HISS gives Sn₂WTi₇C₄P₂ (Aem2, No. 39) (two widely spaced dopants) a density of states within about 0.4 eV of the Fermi level of 0.318 states/eV per atom. r2SCAN+D3(BJ) predicts that AlGa₃Ca₂ (Cm, No. 8) has a volume of 20.8 Å³/atom. r2SCAN predicts that a Sn dopant on a Ga site (Sn_Ga) in GaRh₅Mg₂B₂ (P4/mbm, No. 127) (sublattice concentration 1/4) has a density of states within about 0.4 eV of the Fermi level of 0.251 states/eV per atom. SevenNet-0 (machine-learned potential) predicts that a neutral Si vacancy (V_Si) (site 5 of 7) in Si₇C₄Ge₃ (P1, No. 1) (relative to the pure elements, supercell of 28 atoms) (remark: doubtful: it relaxed to a cell whose proportions differ from the given one's by over 8%) has a formation energy of 0.73 eV. rVV10 predicts that the (100) surface of YZnSn2 (P4/nmm) (8.6 Å film) (remark: doubtful: it includes the strain energy of another functional's geometry) has a surface energy of 0.96 J/m2. TM predicts that SnSb2Te4 (R-3m) has a calculated widest gap near the Fermi level of 0.325 eV and a calculated gap between filled and empty levels of 0.325 eV. HSE06 gives a Sb dopant on a Te site (Sb_Te) in HgCdMg₂Te₄ (I4̄, No. 82) (sublattice concentration 1/16) a calculated widest gap near the Fermi level of 1.317 eV and a calculated gap between filled and empty levels of 0.000 eV. r2SCAN predicts that a Co dopant on a Bi site (Co_Bi) (site 2 of 2) in rhombohedral BiBaO₃ (R3̄, No. 148) (sublattice concentration 1/6) has a lattice constant a of 6.052 Å, a lattice constant c of 14.82 Å, a mean distance from the doped site to its 6 nearest neighbours of 2.096 Å and a change in volume per atom of -5.447 %. PBEsol gives LiNiF3 (R-3) a largest spin moment on one atom of 1.572 μB. PBEsol predicts that CoFe₄Si (P4/mmm, No. 123) has a lowest optical phonon at the zone centre (negative if imaginary) of 150.9 cm⁻¹. optB86b-vdW predicts that a (001)-oriented BiSc₃Te₂ surface (Immm, No. 71) (t_film = 18.6 Å) has a work function of 3.40 eV. PET-OMat-S (machine-learned potential) predicts that AlGa₆BN₄As₄ (P1, No. 1) has a bulk modulus of 92 GPa. PBEsol gives Bi₈Sr₅Ba₃O₂₀ (Pm, No. 6) a mean electron effective mass of 0.59 m_e. PET-MAD-S 1.6 (machine-learned potential) gives Nb2VC2 (P4/mbm) an elastic constant C44 of 102.3 GPa, a highest zone-centre vibration of the computed cell of 585.7 cm⁻¹, an energy of mixing from Nb3C2 and V3C2 in the P4/mbm structure of -44.44 meV/atom, a Poisson's ratio (Hill average) of 0.270, a longitudinal speed of sound in a polycrystal of 7.326 km/s and a transverse speed of sound in a polycrystal of 4.114 km/s. r2SCAN predicts that the (10-10) surface of Ca3Ag3As2Sb (P-62m) (12.5 Å film) has a mean distance to the nearest neighbour of 2.794 Å, a distance between the film's outermost nuclei of 11.55 Å and a shortest distance between two atoms of 2.601 Å. PBEsol gives a Zn dopant on a Mg site (Zn_Mg) (site 3 of 3) in Y₃Mg₅ (Cmmm, No. 65) (sublattice concentration 1/20) a substitution energy of -0.38 eV.